Computed values

At the mTASK level, KCN (Cc, no. 9) shows a calculated electronic band gap of 7.95 eV.

According to HSE, Zr$_2$Hf$_3$C$_2$N$_3$ (C2/m, no. 12) has an average DOS within approximately ±0.4 eV of the Fermi level of 0.186 states/eV per atom.

According to r²SCAN, a neutral As vacancy (site 4 of 7) in Ga8As7Sb (P3m1) (48-atom cell) has a mean outward relaxation of the nearest neighbours around the defect of -0.331 Å and a maximum atomic displacement in the host lattice of 0.510 Å.

According to PET-MAD-S 1.6 (machine-learned potential), rock-salt LaTe (Fm-3m) has an elastic stiffness constant C$_{11}$ of 142.1 GPa, an elastic stiffness constant C$_{12}$ of 17.78 GPa and an elastic stiffness constant C$_{44}$ of -0.47 GPa.